{"compound": "In2O3 (indium oxide)", "space_group": "No. 148", "method": "PBE+D3", "energy relative to the R-3c phase [meV atom⁻¹]": 69.63}
{"compound": "LiNbO3 (lithium niobate)", "space_group": "No. 12", "method": "PBE", "energy relative to the R-3c phase [meV atom⁻¹]": 9.94}
{"compound": "Al2O3 (alumina)", "space_group": "No. 148", "method": "LDA", "remark": "doubtful: it includes the strain energy of another functional's geometry", "energy relative to the R-3c phase [meV atom⁻¹]": 79.88}
{"compound": "YAlO3", "space_group": "I4/mcm", "method": "AM05", "remark": "doubtful: it includes the strain energy of another functional's geometry", "energy relative to the R-3c phase [meV atom⁻¹]": 19.77}
{"compound": "NaBiO3 (sodium bismuthate)", "space_group": "No. 12", "method": "LDA", "energy relative to the R-3c phase [meV atom⁻¹]": -18.90}
{"compound": "rhombohedral lanthanum gallate", "system": "started as R3c", "method": "revPBE", "energy relative to the R-3c phase [meV atom⁻¹]": 0.00}
{"compound": "LaAlO3 (lanthanum aluminate)", "space_group": "No. 74", "method": "PBEsol", "energy relative to the R-3c phase [meV atom⁻¹]": -0.04}
{"compound": "Sc2O3 (scandium oxide)", "space_group": "No. 164", "method": "SevenNet-l3i5 (machine-learned potential)", "energy relative to the R-3c phase [meV atom⁻¹]": 92.32}